Calculated properties

At the r2SCAN meta-GGA level, tetragonal Al2PdNiTc2Ti2 (P-4m2) (1/1 superlattice) shows a density of 7.600 g/cm³, a mean distance to the nearest neighbour of 2.617 Å, a lattice constant a of 4.288 Å, a lattice constant c of 6.067 Å, a mean distance from Pd to its 8 nearest neighbours of 2.644 Å and a mean distance from Ni to its 8 nearest neighbours of 2.608 Å.
At the AM05 level, tetragonal Ni2CoFe (P4/mmm) shows a density of states within about 0.4 eV of the Fermi level of 0.875 states/eV per atom, a spin polarisation near the Fermi level of -44.26 % and a largest spin moment on one atom of 2.634 μB.